Within MACE-MPA-0 (machine-learned potential), Pd₃Si in Pm3̄m, cubic (cell parameters taken from Ni₃Si) (remark: without LO-TO splitting) is found to have a top optical phonon of 436 cm⁻¹.
Within rVV10, TiSnPtSe₆ in P3m1, trigonal (+1.2% equibiaxial strain in (0001)) (remark: without LO-TO splitting) is found to have a top optical phonon of 241 cm⁻¹.
Within PET-OMat-S (machine-learned potential), Ti8Mo2NiPd in I4/mmm (remark: without LO-TO splitting) is found to have a top optical phonon of 259 cm⁻¹.
Pt2AgCu in P4mm was studied in PET-OMAD-S (machine-learned potential) (remark: without LO-TO splitting), where its top optical phonon equals 217 cm⁻¹.
NiCuSn₄ in P4/mmm, tetragonal (applied [110]–[001] shear of +1.2%) was studied in SevenNet-0 (machine-learned potential) (remark: without LO-TO splitting), where its top optical phonon equals 134 cm⁻¹.
Within LDA, Cd₅STe₄ in I4̄, tetragonal (remark: without LO-TO splitting) is found to have a top optical phonon of 267 cm⁻¹.
ScBiO4 in P2/c was studied in PET-OMat-S+D3(BJ) (machine-learned potential) (remark: without LO-TO splitting), where its top optical phonon equals 645 cm⁻¹.
TiWVC3 in P3m1 was studied in SevenNet-l3i5 (machine-learned potential) (remark: without LO-TO splitting), where its top optical phonon equals 690 cm⁻¹.
Within HSE06, Ti5Al2 in C2/m (at 6 GPa) (remark: without LO-TO splitting) is found to have a top optical phonon of 350 cm⁻¹.
Pd₅AuAg₂ in P2/m, monoclinic was studied in HISS (remark: without LO-TO splitting), where its top optical phonon equals 202 cm⁻¹.
CsZn4BiAs2 in P4/mmm was studied in PET-OMat-S (machine-learned potential) (remark: without LO-TO splitting), where its top optical phonon equals 205 cm⁻¹.
Within SevenNet-0 (machine-learned potential), Ca₂Rh₃Pt₂B₄ in Fmmm, orthorhombic (remark: without LO-TO splitting) is found to have a top optical phonon of 584 cm⁻¹.
Within r2SCAN+rVV10, Ti₃Te₄ in R3̄m, rhombohedral (remark: without LO-TO splitting) is found to have a top optical phonon of 244 cm⁻¹.
Within PET-MAD-S 1.6+D3(BJ) (machine-learned potential), BeZn2Te3 in P3m1 (at 0.5 GPa) (remark: without LO-TO splitting) is found to have a top optical phonon of 467 cm⁻¹.
Within PET-OMAD-S (machine-learned potential), PdCuSb2 in P-3m1 (remark: without LO-TO splitting) is found to have a top optical phonon of 220 cm⁻¹.
Within PBEsol, B₄AlPSb₄ in R3m, rhombohedral (remark: without LO-TO splitting) is found to have a top optical phonon of 715 cm⁻¹.